Simulation summary

According to HSE06, Ga5As3Sb2 (space group I-4m2) has a computed smallest direct gap of 0.686 eV. Experiment gives GaAs0.6Sb0.4 (alloy, F-43m) a band gap of 0.95 eV (298 K, E0 transition; flash-evaporated films and bulk samples, optical measurement). According to r²SCAN+rVV10+SOC, a free-standing 2D crystal of rhombohedral nickel monotelluride (space group R3m) (2-layer slab) has a work function φ of 4.74 eV. At the GGA-PBEsol level, a neutral Sb vacancy in Ga3As2Sb (space group P-4m2) (24-atom cell) shows a computed energy gap between occupied and unoccupied states of 0.000 eV. At the r²SCAN level, a neutral V<sub>Ga</sub> center (site 8 of 8) in monoclinic Ga<sub>4</sub>NP<sub>3</sub> (space group Cm) (32-atom simulation cell) shows a mean radial displacement of the defect's first coordination shell (positive outward) of -0.139 angstrom and a largest displacement of a host atom of 0.750 angstrom. According to GGA-PBEsol, orthorhombic MgYZn<sub>2</sub>In (space group F222) has a volume of 20.4 Å³/atom. At the PBEsol+DMFT level, cubic Mn<sub>4</sub>Co<sub>8</sub>SnPb<sub>3</sub> (space group Pm-3m) shows a computed bandgap energy of 0.00 eV. According to r²SCAN+D4, a free-standing 2D crystal of tetragonal PH<sub>4</sub>I (space group P4/nmm) (1 ML) (remark: doubtful: it includes the strain energy of another functional's geometry) has a ΔE<sub>f</sub> of -0.07 eV/atom. At the MS1 level, Fr4CuBr3 (space group Cmmm) shows a ΔE<sub>f</sub> of -1.27 eV/atom. At the GGA-PBEsol level, orthorhombic Pt<sub>3</sub>ZnSb<sub>2</sub> (space group Cmcm) shows a ΔE<sub>f</sub> of -0.41 eV/atom. According to mBEEF, hexagonal YCuAl (space group P-62m) (remark: doubtful: it includes the strain energy of another functional's geometry) has a ΔE<sub>f</sub> of -0.52 eV/atom. According to GGA-PBEsol, orthorhombic NbV<sub>2</sub>W<sub>9</sub> (space group Immm) has a speed of sound (shear waves, polycrystal) of 2.792 km s⁻¹ and an elastic-constant Debye temperature T<sub>D</sub> of 373.9 K. According to BLYP, Ti2MoP2 (space group P4/mbm) has an electronic DOS in a window of about ±0.4 eV centered on the Fermi energy of 0.677 states/eV per atom. According to r²SCAN, a neutral Ga vacancy in Ba2RhPdGa (space group P4/nmm) (30-atom cell) has an electronic DOS in a window of about ±0.4 eV centered on the Fermi energy of 0.457 states/eV per atom. At the r²SCAN level, the (110) face of cubic NbFeIrAl (space group F-43m) (4.3 Å slab) shows a surface energy γ of 2.13 J/m2. At the r²SCAN level, the (110) surface of Hf4ZrC2N3 (space group I4mm) (4.6 Å film) shows a mean nearest-neighbour (NN) spacing of 2.194 angstrom, an extent of the slab's atomic coordinates along the surface normal of 2.477 angstrom and a minimum atomic pair distance r<sub>min</sub> of 2.133 angstrom. At the HSEsol level, a neutral V<sub>In</sub> center (next to 4 As) in trigonal In<sub>3</sub>Al<sub>3</sub>N<sub>2</sub>As<sub>4</sub> (space group P3m1) (36-atom simulation cell) shows an electronic DOS in a window of about ±0.4 eV centered on the Fermi energy of 0.174 states/eV per atom. According to HSE06, the (010) face of monoclinic LiVF<sub>6</sub> (space group C2/m) (10.8 Å slab) has a computed smallest direct gap of 4.618 eV. According to DD-PBE0, M'-type lutetium orthotantalate has a computed largest gap near E<sub>F</sub> of 6.040 eV and a computed energy gap between occupied and unoccupied states of 6.040 eV. At the GGA-PBEsol level, a Sn<sub>Si</sub> center in orthorhombic HfPtSi (space group Pnma) (1-in-8 replacement) shows an energy of substitution of 1.81 eV. According to GGA-PBEsol, a neutral O<sub>i</sub> center in tetragonal SrScPt<sub>2</sub>Zn (space group I-4m2) (25-atom host supercell, chemical potentials taken from the elemental phases) has an E<sub>f</sub> of -2.97 eV. According to r²SCAN, a neutral V<sub>Cr</sub> center in tetragonal WCrCo<sub>2</sub> (space group P4/mmm) (32-atom host supercell, chemical potentials taken from the elemental phases) has an E<sub>f</sub> of 2.06 eV. At the GGA-PBEsol level, monoclinic RbLiZnO<sub>2</sub> (space group C2/m) shows a low-frequency dielectric constant of 10.6. At the HSE06 level, a Pb<sub>Hf</sub> center in CdI2-type hafnium(IV) selenide (1-in-9 replacement) shows a computed largest gap near E<sub>F</sub> of 0.823 eV and a computed energy gap between occupied and unoccupied states of 0.051 eV. When HfSe2 (P-3m1) is measured, the band gap is 1.13 eV (n-type). At the GGA-PBEsol level, tetragonal ordered GaP<sub>0.8</sub>Sb<sub>0.2</sub> (space group I-4) shows a speed of sound (shear waves, polycrystal) of 3.225 km s⁻¹ and an elastic-constant Debye temperature T<sub>D</sub> of 382.8 K.